Calculated properties

compound; space group; functional; remark; formation energy from the elements [eV atom⁻¹]
Mg2SiGeO6; C2/m; DFT (LDA); doubtful: it includes the strain energy of another functional's geometry; -2.7